DFT results

[rev-vdW-DF2] CCHCCCHCHCC* fragmentation step giving CCCHCHCC* + CHC* on an Rh(100) slab (remark: the barrier may be too low, as DFT didn't follow the whole path): r‡(C–C), breaking bond = 1.93 angstrom, magnitude of the TS imaginary frequency with the slab atoms held fixed = 278 1/cm, Q_ads^TS (Bader, net) = -1.17 e, zero-point energy contribution to the forward activation barrier = -0.08 eV
[rev-vdW-DF2] the reaction cyclo[C(CCH2)CCHCHCH]* → cyclo[CCCHCHCH]* + CH2C* on Co/Si-terminated CoSi2(110) (remark: the barrier may be too low, as DFT didn't follow the whole path): r‡(C–C), breaking bond = 2.36 angstrom, magnitude of the TS imaginary frequency with the slab atoms held fixed = 143 1/cm, Q_ads^TS (Bader, net) = -2.48 e, zero-point energy contribution to the forward activation barrier = -0.09 eV
[rev-vdW-DF2] CCHC(O)O* fragmentation step giving CHC* + CO₂* on an Pt(111) slab: r‡(C–C), breaking bond = 2.16 angstrom, magnitude of the TS imaginary frequency with the slab atoms held fixed = 474 1/cm, Q_ads^TS (Bader, net) = -0.42 e, zero-point energy contribution to the forward activation barrier = -0.10 eV
[rev-vdW-DF2] dissociation of adsorbed C₂H₅ into adsorbed CH₃ and CH₂ on the Al-terminated (110) surface of D0₂₃ ZrAl₃: r‡(C–C), breaking bond = 2.30 angstrom, magnitude of the TS imaginary frequency with the slab atoms held fixed = 469 1/cm, Q_ads^TS (Bader, net) = -1.28 e, zero-point energy contribution to the forward activation barrier = -0.13 eV